We ran HISS on the (10-10) surface of Ga3As2Sb in P31m (12.3 Å film) and found that its ionization potential is 5.39 eV.
When V substituting for Mo (next to 2 N) in Ta3Mo3CN3 in P4mm (1 in 12) is calculated with DFT (PBEsol), the substitution energy is -0.31 eV.
We ran DFT (r2SCAN) on substitutional Au on the Ta site in AlB2-type TaB2 (1 in 24) and found that its density of states within about 0.4 eV of the Fermi level is 0.291 states/eV per atom.
We ran DFT (PBEsol) on Al substituting for Sn (next to 6 Nb and 6 Sn) in Nb3TiC2Sn2 in P3m1 (1 in 8) and found that its density of states within about 0.4 eV of the Fermi level is 0.517 states/eV per atom.
When Sr2Pd3ZnSi4 in P-4m2 is calculated with PET-OMat-S (machine-learned potential), the energy of formation is -0.61 eV per atom.
We ran DFT (r2SCAN) on the (101) surface of TiRh5Ga4 in P4/mmm (11.5 Å film) and found that its mean distance to the nearest neighbour is 2.529 Å, its distance between the film's outermost nuclei is 10.85 Å and its shortest distance between two atoms is 2.425 Å.
When Ni3PdTi4 in Cm is calculated with DFT (r2SCAN) (remark: doubtful: it includes the strain energy of another functional's geometry), the energy of mixing from NiTi and PdTi in the P21/m structure is 50.37 meV/atom.
When the (110) surface of Ru4FeAl5 in P4/mmm (4.2 Å film) is calculated with DFT (PBEsol), the work function is 4.75 eV.
When substitutional Re on the vanadium site in CaV2O6 in C2/m (25% Re) is calculated with DD-RSH-CAM, the calculated gap between filled and empty levels is 2.980 eV, the net spin moment of the cell is 2 μB and the largest spin moment on one atom is 0.990 μB.
We ran DFT (r2SCAN) on Ca2AgGa5 in Cmcm and found that its lowest optical phonon at the zone centre (negative if imaginary) is 47.43 cm⁻¹.
We ran r2SCAN+SOC on the (110) surface of ordered Ta0.6Nb0.4W in P2/m (9.5 Å film) and found that its work function is 3.99 eV.
When substitutional Ru on the Ta site in L12 TaCo3 (1 in 8) is calculated with N12 (remark: doubtful: it includes the strain energy of another functional's geometry), the substitution energy is 1.98 eV.